1. BaSr2PbO5 [P-42m]: MACE-MPA-0 (machine-learned potential) θ$_{D}$^el 202.4 K
2. rhombohedral Ba-Rh-Zn compound BaRhZn$_{2}$ [R3m]: r2SCAN meta-GGA θ$_{D}$^el 195.9 K
3. trigonal SrMg$_{5}$P$_{4}$ (strontium magnesium phosphide) [P$\bar{3}$m1]: GGA-PBEsol θ$_{D}$^el 432.7 K
4. monoclinic PbCdSn$_{2}$Se$_{2}$S$_{2}$ [C2/m]: GGA-PBEsol θ$_{D}$^el 223.5 K
5. orthorhombic Zr$_{3}$RhN (zirconium rhodium nitride) [Cmcm]: GGA-PBEsol θ$_{D}$^el 409.1 K
6. trigonal PbCdSnS$_{3}$ (lead cadmium tin sulfide) [P3m1]: GGA-PBEsol θ$_{D}$^el 238.4 K
7. orthorhombic Hf-Zr-Ta-Sn compound HfZrTa$_{2}$Sn$_{2}$ [Fmm2]: r2SCAN meta-GGA θ$_{D}$^el 246.3 K
8. monoclinic Sr$_{3}$CaAu$_{2}$P$_{2}$ (strontium calcium gold phosphide) [Cm]: r2SCAN meta-GGA θ$_{D}$^el 190.5 K
9. monoclinic K$_{4}$AuCuP$_{2}$ (potassium gold copper phosphide) [C2/m]: MACE-MPA-0 (machine-learned potential) θ$_{D}$^el 184.2 K
10. SrCaInN [Cmcm]: GGA-PBEsol θ$_{D}$^el 285.7 K
11. orthorhombic Hf-Co-Zn compound Hf$_{2}$Co$_{2}$Zn [Immm]: GGA-PBEsol θ$_{D}$^el 286.0 K
12. monoclinic Zr$_{4}$Ta$_{2}$C$_{5}$ (zirconium tantalum carbide) [C2/m]: r2SCAN meta-GGA θ$_{D}$^el 586.4 K